Simulation summary

According to DFT-PBEsol, the perovskite polymorph of LaLuO3 (film with -2% equibiaxial strain in the (001) plane, P21/m symmetry, axes apc ≤ bpc, monodomain, cell fully clamped, 0 K) (remark: not checked against measurements) has a ⟨εs⟩ of 30.8, a static dielectric constant εs normal to the film plane of 33.0, a zero-frequency relative permittivity along a of 23.8, a b-axis static k value of 35.7 and a static dielectric tensor component εcc of 32.9.
At the PBEsol + Boltzmann transport level, HfNi2Si2 (space group I4/mmm, tetragonal) (remark: the same calculation in r2SCAN missed its lab check) shows an electrical resistivity due to phonon scattering at 673 K, current along a of 36.5 uOhm cm, a ρc(673 K), phonon-limited of 20.3 uOhm cm and an average electrical resistivity over crystal directions at 673 K, phonon scattering only of 28.8 uOhm cm.
At the B3LYP-D4/C-PCM level, the fourth intermediate in the aqueous cleavage of the Si-O bond of Si(OSiH3)3-OH (a cluster model of SiO2) by HF with HCl (3 further explicit waters, etchant at 1 mol/L, its parts already together, associative path; at this point: adduct) shows a Si–O distance to the leaving group of 2.044 Å, a d(Si–F) of the new bond of 1.679 Å and an entering group–reaction centre–leaving group bond angle of 179 °.
According to a collision-limit estimate on CCSD(T)//PBE0-D3(BJ), the gas-phase reaction BCl2(NEt2) → BCl2 + NEt2 (remark: not checked against measurements) has a common logarithm of an upper bound on the high-pressure-limit rate constant in s⁻¹ at 200 °C of -37.6, a common logarithm of an upper bound on the high-pressure-limit rate constant in s⁻¹ at 300 °C of -27.5 and a common logarithm of an upper bound on the high-pressure-limit rate constant in s⁻¹ at 400 °C of -20.5.
According to r2SCAN+rVV10, a free-standing (101) film of 5 cation layers cut from tetragonal (P42/nmc) HfO2 (indexed on a 3.6 × 3.6 × 5.2 Å cell, with 1 NH3 taken up on each face per 45 Å² cell) (remark: not checked against measurements; it may have no barrier to the lower form; only metastable) has a specific surface energy (mean of both faces, relative to the crystal and free NH3 at 0 K) of 1.04 J/m², an energy measured from the monoclinic (P21/c) bulk and a reservoir of free NH3 at 0 K of 419.2 meV per cation, an adsorption energy per NH3 relative to the bare film (negative if favorable) of -1.430 eV and an E − E_min (E_min: lowest energy found for this film) of 34 meV per cation.
According to rev-vdW-DF2, CHOH on (010)-oriented ScSi with a mixed Sc/Si terminating layer (crystal axes chosen so that c < a < b) (remark: this method missed its lab check) has a reaction energy to form it from the gases CH4, H2O and H2 of 1.64 eV.
At the RPBE on r2SCAN geometries level, the recoil ejection of F from the surface of fluorinated monoclinic ZrO2(001), with 7.5 bridging F per nm² (momentum imparted along the outward normal to the topmost atom, F, held to the surface by 2 F-Zr bonds, 1.07 nm² surface cell at 0 K) (remark: not checked against measurements) shows an unrelaxed removal energy of neutral F (all atoms fixed) of 6.52 eV.
According to DFT-r2SCAN, a Ga atom (neighbours O at 1.91, 1.92, 2.11 and 2.17 Å; H at 1.54 Å; nearest metal Ga at 2.83 Å; 1.54 Å from the defect) at an O vacancy holding one H (charge -1; as H on metal; the missing O was bonded to 3 Ga; nearest metals Ga at 1.4 Å, Ga at 1.6 Å, Ga at 2.2 Å, Ga at 3.4 Å and Zn at 3.4 Å) in amorphous oxide of Ga and Zn in the atomic ratio 2:1 (remark: such values missed their lab check; a learned potential made the glass; metals trap two of the electrons, and in HSE06 such forms are almost never as stable as charge +1; the sign means little, as η is near 1) has a NQCC C_Q for Ga-71 of 39.8 MHz and an EFG tensor asymmetry of 0.98.
According to HSE06//r2SCAN+rVV10, (10-10)-oriented wurtzite ZnO with 6.0 HBr/nm² adsorbed on a previously adsorbate-free surface (1.34 nm² slab cell) (remark: a rebuilt layer, which a real surface needn't reach) has a shift of the vacuum level from the unmodified surface, relative to the potential deep in the slab of 1.67 eV.
According to PBEsol ΔSCF on r2SCAN+rVV10 geometries, a Zr atom (in Cl3Zr; bonded to 3 Cl, and to 2 O of the surface) of the adsorbed product of the step O-SiMe3* + ZrCl4 → O-ZrCl3* + SiMe3Cl (earlier: SiMe3(NMe2) binds at O-H and loses NMe2 as HNMe2) on α-cristobalite SiO2(101) with 4.9 single silanols per nm² (coverage 0.61 per nm²) (remark: its lab check passed, but had no case like this; its calibration, in a metal, may not carry over; the product may have lower forms; less sure for a transition metal in a compound) has a Zr 3d5/2 core-level binding energy (CLBE, from the surface's pre-adsorption vacuum level, aligned to one measured peak) of 188.03 eV.
According to r2SCAN with semicore states, an O atom (bonded to 1 In and 2 Ga at 1.86 to 2.16 Å) in amorphous InGaZnO4 of low density (5.53 g/cm³) (defect-free, quenched sample 8) (remark: such values missed their lab check; a learned potential made the glass) has a ¹⁷O quadrupole coupling constant (C_Q) of 4.37 MHz.
According to DFT-r2SCAN, the Σ9 (221)[1-10] symmetric tilt grain boundary in CsCl-type RuAl has a radius of the largest sphere that contains no nucleus of 2.03 Å.